Simulation summary

crystal  system  theory  remark  mean nearest-neighbor distance of Ti [Å]  shortest nearest-neighbor distance of Ti [Å]  longest nearest-neighbor distance of Ti [Å]  displacement of Ti from the lattice site [Å]  magnetic moment per dopant [μB]  mean nearest-neighbor distance of the replaced atom in the undoped host [Å]
α-Ga₂O₃ (R-3c) containing 2.6×10²¹ cm⁻³ substitutional Ti on Ga sites (6.25% site fraction)  periodic array of neutral dopants, at the undoped r2SCAN lattice, site symmetry 1  DFT-r2SCAN  not checked against measurements; another form is close in energy, and other methods may prefer it  2.041  1.933  2.104  0.04  1  1.999